Calculated properties

fifth transition state in the aqueous cleavage of the Si-O bond of SiF2-O in the ring SiF2O(SiH2O) (a cluster model of strained SiO2) by H3PO4, 3 further explicit waters, etchant at 1 mol/L, associative path; at this point: Si-O breaks; B3LYP-D4/C-PCM; Si-O distance (bond to the leaving group): 2.245 Å; magnitude of the imaginary frequency: 143 cm-1
the gas-phase abstraction Ru(acac)2(CO)2 + CH3 → Ru(CH3C(O)CHC(CH2)O)(acac)(CO)2 + CH4, acac: acetylacetonate; ωB97X-D3(BJ); C-H distance (reacting bond in the first reactant): 1.10 Å; C-H Mayer bond order (reacting bond in the first reactant): 0.96; Hirshfeld charge on the Ru in the first reactant: 0.45 e; Hirshfeld charge on the C at the reaction site in the first reactant: -0.11 e
amorphous In-Ga-Zn oxide (In:Ga:Zn = 1:4:1), O atom (bonded to 1 In and 2 Ga; 2.57 Å from the defect) at an O vacancy holding two H (charge +2; as one H on metal and a hydroxyl; the missing O was bonded to 3 Ga; nearest metals Ga at 1.5 Å, Zn at 2.9 Å, Ga at 3.0 Å, Ga at 3.0 Å and Ga at 3.0 Å); r2SCAN (remark: not checked against measurements; a learned potential made the glass; includes a lasting rearrangement of the glass; without the cell's charged background, about 0.2 eV higher per unit of positive charge; with the core hole its sign may differ); initial-state O 1s binding-energy shift (relative to its element's mean in the defect-free film): 0.46 eV; initial-state O 1s binding-energy shift (relative to the same atom without the defect): 0.03 eV
m-HfO₂, S–S defect pair (S_O–S_O), charge -1, spin 1/2, on the O site with 3 Hf at a mean 2.08 Å and the O site with 3 Hf at a mean 2.08 Å, about C1 symmetry, nucleus: O with 4 Hf at 2.11 to 2.26 Å, 2.11 Å from the atom with the most spin; HSE06; net p spin on the atom (in its PAW sphere): 0.022 electrons
amorphous indium gallium zinc oxide with an atomic ratio of In:Ga:Zn = 1:1:4, O atom (bonded to 4 Zn; 2.52 Å from the defect) at an O vacancy (charge 0; the missing O was bonded to 3 Zn; nearest metals Zn at 1.6 Å, Zn at 1.7 Å, Zn at 2.1 Å, Zn at 3.0 Å and Zn at 3.0 Å); HSE06 on r2SCAN geometries (remark: such values missed their lab check; a learned potential made the glass); quadrupole coupling C_Q of ¹⁷O: 1.77 MHz
Si(111) with a full layer of H, one on each top Si atom, etch step (*Si)2SiI2 + I(g) → (*Si)SiI3 + *Si• (I• breaking the Si-Si back bond; once the site has reacted with 1 HI), surface area of 1.15 nm² per cell; r2SCAN+rVV10 (remark: without the halogen atom's spin-orbit coupling); zero-point correction to the adsorption energy before reaction: 0.01 eV
VN in P-6m2, dissolved Fe, rich limits set by the pure elements or spontaneous vacancies, ignoring other compounds; optB86b-vdW on r2SCAN geometries (remark: the same calculation in r2SCAN missed its lab check; this route is in doubt); equilibrium activation energy of diffusion by N vacancies, from its most stable site (V-rich): 5.31 eV; equilibrium activation energy of diffusion by N vacancies, from its most stable site (N-rich): 13.51 eV
α-Al2O3 in R-3c, Ta on Al's site, charge -3, spin 1/2, about C1 symmetry, nucleus: Al with 4 O at 1.80 to 2.12 Å, 2.67 Å from the atom with the most spin; PBEsol on HSE06 geometries (remark: this charge is never the stable one); quadrupole coupling eQVzz/h of ²⁷Al: 8.95 MHz; net spin on the atom (in its Voronoi cell): 0.048 electrons
amorphous InGaZnO₄, O atom (bonded to 1 In and 2 Ga; 2.75 Å from the defect) at an O vacancy with one H 2.2 Å away (charge -1; as H on metal; the missing O was bonded to 1 In, 1 Ga and 1 Zn; the metals nearest to the vacant site are In at 1.6 Å, Ga at 1.7 Å, Zn at 2.5 Å, Zn at 2.7 Å and Ga at 3.7 Å); r2SCAN (remark: not checked against measurements; a learned potential made the glass; metals trap two of the electrons, and in HSE06 such forms are almost never as stable as charge +1; without the cell's charged background, about 0.2 eV higher per unit of positive charge; with the core hole its sign may differ); initial-state O 1s binding-energy shift (relative to its element's mean in the defect-free film): -0.10 eV; initial-state O 1s binding-energy shift (relative to the same atom without the defect): -0.13 eV
α-cristobalite SiO₂(101) with a single-silanol surface concentration of 4.9 × 10¹⁴ cm⁻², reaction In-O-H* + GaMe3 → In-O-GaMe2* + CH4 (next cycle's ligand exchange; following O-H* + InMe3 → O-InMe2* + CH4 and then O-InMe2* + H2O → O-InMe(OH)* + CH4 and then O-InMe(OH)* + H2O → O-In(OH)2* + CH4; the grafted In is bonded to one O and one OH of the surface), in-plane supercell area of 1.63 nm²; RPBE//r2SCAN+rVV10 (remark: r2SCAN+rVV10 missed its lab check on barriers; a barrierless path may exist; a higher saddle may lie on the way; the saddle covers only a later part of the step; the saddle covers only part of the step; the starting surface has a lower form); reverse barrier (from the adsorbed products): 1.14 eV
a-ZnSnO₃, one Ne atom, bottleneck geometry for a single cell: centre to nearest atom of the empty glass 1.04 Å, shortest guest–glass separation Ne···Zn 2.11 Å; transition-state theory on r2SCAN+rVV10 (remark: not checked against measurements; a learned potential made the glass; bonds of the glass change; the gas only turns or shifts at the saddle; uncertain by an order of magnitude or more; a real film may be far more permeable); log10 of the permeability in mol/(m s Pa) (that cell's, dilute gas, 25 °C): -47.8; log10 of the permeability in mol/(m s Pa) (that cell's, dilute gas, 200 °C): -35.3; log10 of the permeability in mol/(m s Pa) (that cell's, dilute gas, 400 °C): -28.9
tetragonal (P42/nmc) Hf0.5Zr0.5O2 with Al on 6.25% of the cation sites and P on 6.25% of the cation sites, stress-free, one quasi-random Hf14Zr14Al2P2O64 cell; HSE06 on r2SCAN+rVV10 geometries (remark: not checked against measurements; the tetragonal cell is distorted, and is tetragonal only on average); highest filled level relative to the polar Pca21 phase's (aligned at the anions): -0.20 eV; lowest empty level relative to the polar Pca21 phase's (aligned at the anions): 0.15 eV